MgZn2In2Se6 (P1) | LDA+U (remark: doubtful: it includes the strain energy of another functional's geometry) | energy of mixing from Zn3In2Se6 and Mg3In2Se6 in the R3 structure -0.169 meV/atom